Computed values

When the elementary step *PO → *O + *P on Ru(10-15) is calculated with RPBE//rev-vdW-DF2 (remark: not checked against measurements), the energy change of the surface reaction, each species adsorbed on its own is -0.93 eV.

We ran r²SCAN+rVV10 on the reaction MoCl5 → MoCl5* (between the inhibitors) at a full inhibitor layer of pivalic acid (bound by tBuCOOH → C5H9O* + O* + ½ H2; 2.6 per nm²) on pristine Mo(110) (supercell area of 1.54 nm²) (remark: not checked against measurements; other bonds change too) and found that its reaction energy from the separated reactants to the adsorbed products is -2.26 eV.